First-principles data

hydroxylated m-HfO$_2$(-111) (2.3 terminal OH, 2.3 bridging OH and 2.3 H$_2$O per nm²), reaction O-H* + GaMe3 → O-GaMe2* + CH4 (first ligand exchange), 1.31 nm² surface cell by transition-state theory on HSE06-D3(BJ)//r2SCAN+rVV10 (remark: r2SCAN+rVV10 missed its lab check on barriers; other bonds change too) -> log₁₀ of the first-order rate constant for reaction from the adsorbed state, in s⁻¹, at 100 °C 4.7, log₁₀ of the first-order rate constant for reaction from the adsorbed state, in s⁻¹, at 200 °C 6.6, log₁₀ of the first-order rate constant for reaction from the adsorbed state, in s⁻¹, at 300 °C 7.8, log₁₀ of the first-order rate constant for reaction from the adsorbed state, in s⁻¹, at 400 °C 8.6
β-Si3N4(0001) with 6.0 NH2 and 6.0 NH per nm², reaction N-H* + NiCp2 → N-Ni(C5H5)* + CpH (first ligand exchange), 1.50 nm² cell by transition-state theory on r2SCAN+rVV10 (remark: this method missed its lab check on barriers; a second program differs on some of this step's energies) -> log₁₀ of the first-order rate constant for reaction from the adsorbed state, in s⁻¹, at 100 °C -9.7, log₁₀ of the first-order rate constant for reaction from the adsorbed state, in s⁻¹, at 200 °C -5.0, log₁₀ of the first-order rate constant for reaction from the adsorbed state, in s⁻¹, at 300 °C -1.9, log₁₀ of the first-order rate constant for reaction from the adsorbed state, in s⁻¹, at 400 °C 0.2
amorphous SiO2 with 4.1 OH per nm², reaction O-H* + O-SiMe2Cl* → (O)2SiMe2* + HCl (later ligand exchange; following O-H* + SiMe2Cl2 → O-SiMe2Cl* + HCl; the grafted Si is bonded to one O of the surface), 1.45 nm² cell by transition-state theory on r2SCAN+rVV10 (remark: this method missed its lab check on barriers; one patch of a glass that a learned potential made) -> log10(k/s⁻¹) at 100 °C -5.8, log10(k/s⁻¹) at 200 °C -2.2, log10(k/s⁻¹) at 300 °C 0.2, log10(k/s⁻¹) at 400 °C 1.9
otherwise H-terminated Si(110), reaction CH3* + H* → CH4(g) (recombinative desorption) at two top atoms that face each other across a trough (Si-CH3 and Ge-H), 1.25 nm² supercell by transition-state theory on HSE06-D3(BJ)//r2SCAN+rVV10 with a ωB97M-V cluster correction (remark: r2SCAN+rVV10 missed its lab check on barriers) -> log10 k$_{forward}$ in s⁻¹ out of the initial state at 400 °C -9.6, log10 k$_{forward}$ in s⁻¹ out of the initial state at 600 °C -4.4, log10 k$_{forward}$ in s⁻¹ out of the initial state at 800 °C -1.1, log10 k$_{forward}$ in s⁻¹ out of the initial state at 1000 °C 1.1
clean GaAs(001)-c(4×4)α, reaction GaCl3(g) → GaCl2* + Cl* (dissociative adsorption; GaCl2 goes to the As atom and Cl to the Ga atom) at the two atoms of one dimer (bare Ga and bare As), the dimer is the middle one of its block, 1.28 nm² cell by transition-state theory on RPBE//r2SCAN+rVV10 (remark: r2SCAN+rVV10 missed its lab check on barriers) -> log₁₀ of the first-order rate constant for reaction from the adsorbed state, in s⁻¹, at 400 °C 10.2, log₁₀ of the first-order rate constant for reaction from the adsorbed state, in s⁻¹, at 550 °C 10.6, log₁₀ of the first-order rate constant for reaction from the adsorbed state, in s⁻¹, at 700 °C 10.9
hydroxylated α-Al$_2$O$_3$(0001) with 15.3 bridging OH per nm², reaction O-H* + InEt3 → O-InEt2* + C2H6 (first ligand exchange), 1.37 nm² supercell by transition-state theory on r2SCAN+rVV10 (remark: this method missed its lab check on barriers) -> log10 of the first-order rate constant in s⁻¹ for barrier crossing from the adsorbed state at 100 °C 0.1, log10 of the first-order rate constant in s⁻¹ for barrier crossing from the adsorbed state at 200 °C 2.8, log10 of the first-order rate constant in s⁻¹ for barrier crossing from the adsorbed state at 300 °C 4.5, log10 of the first-order rate constant in s⁻¹ for barrier crossing from the adsorbed state at 400 °C 5.7
otherwise unpassivated Ge(001)-(2×1), reaction SiH2Cl* → SiH2* + Cl* (decomposition of an adsorbed fragment; the group's Cl moves to a surface Ge atom that is three or more bonds from its site, and its Si atom bonds to a surface Ge atom that is two bonds from its site) at the two atoms of one dimer (Ge-SiH2Cl and Ge-Cl), 2.56 nm² surface cell by transition-state theory on rev-vdW-DF2//r2SCAN+rVV10 (remark: r2SCAN+rVV10 missed its lab check on barriers; a higher saddle may lie on the way; a state with two lone dangling bonds may have a lower, spin-polarized form; other bonds change too; the reference surface relaxed to a lower form) -> log10(k/s⁻¹) at 300 °C 2.0